First-principles data

cubic NiAl in Pm-3m, freestanding 1.29 nm thick membrane with (100) surface orientation, made, 9 atomic layers, both faces Al-terminated, with 6.1 H atoms/nm² adsorbed in an ordered layer on the top face by PBEsol on rescaled r2SCAN geometries → density of states at the Fermi energy per conductor atom 0.542 states/(eV atom)
amorphous Ta30Al45N25, melt-quenched by DFT-PBEsol (remark: a learned potential made the glass) → total DOS per atom at the Fermi energy 0.37 states/(eV atom)
hexagonal WC in P-6m2, Si randomly substituted for W, 2.9 per 100 lattice sites, or 6% of the W sites by r2SCAN on PBEsol geometries → g(EF), electronic density of states per atom at the Fermi level 0.21 states/(eV atom)
cubic Pt in Fm-3m, freestanding 0.45 nm thick membrane with (111) surface orientation, made, 2 atomic layers by PBEsol + non-self-consistent spin-orbit coupling → g(EF), electronic density of states per atom at the Fermi level 2.38 states/(eV atom)
cubic IrAl in Pm-3m, site-exchange disorder, long-range order parameter 0.91, where 1 is ordered and 0 random by LDA on PBEsol geometries (remark: a cell changed shape, which a film might not allow) → g(EF), electronic density of states per atom at the Fermi level 0.27 states/(eV atom), per-atom energy increase over the pristine crystal 0.116 eV per atom
cubic RhAl in Pm-3m, freestanding [100]-oriented nanowire, 1.46 nm in diameter,, 38 atoms per repeat, as Al19Rh19 by RPBE on rescaled r2SCAN geometries → g(EF), electronic density of states per atom at the Fermi level 0.269 states/(eV atom)
cubic Cu in Fm-3m, Si randomly substituted for Cu, 5.8 per 100 lattice sites by r2SCAN on PBEsol geometries → g(EF), electronic density of states per atom at the Fermi level 0.28 states/(eV atom)
cubic RuAl in Pm-3m, freestanding 0.42 nm thick membrane with (110) surface orientation, made, 2 atomic layers by PBEsol + non-self-consistent spin-orbit coupling on rescaled r2SCAN geometries → g(EF), electronic density of states per atom at the Fermi level 0.931 states/(eV atom)
cubic Mo in Im-3m, freestanding 2.9 nm thick membrane with (110) surface orientation, made, 13 atomic layers, with 7.1 H atoms/nm² adsorbed in an ordered layer on the top face by PBEsol on rescaled r2SCAN geometries → density of states at the Fermi energy per conductor atom 0.683 states/(eV atom)
cubic Ta in Im-3m, randomly distributed N interstitials, 6.0 per 100 lattice sites by LDA on PBEsol geometries → g(EF), electronic density of states per atom at the Fermi level 1.0 states/(eV atom)
tetragonal TaAs in I4₁md, freestanding 1.21 nm thick membrane with (100) surface orientation, made, 7 atomic layers by DFT-r2SCAN (remark: magnetic here, unlike the bulk, perhaps spuriously; functionals differ widely on its moments) → g(EF), electronic density of states per atom at the Fermi level 0.257 states/(eV atom)
hexagonal Ru in P6₃/mmc, randomly distributed N interstitials, 12.0 per 100 lattice sites by DFT-PBEsol → g(EF), electronic density of states per atom at the Fermi level 0.88 states/(eV atom)